DFT results

[DFT (r2SCAN)] TiMnSb [P4/nmm, No. 129], (1 0 0)-oriented surface, 6.1 Å thick film (remark: doubtful: it includes the strain energy of another functional's geometry): surface energy = 1.2 J/m2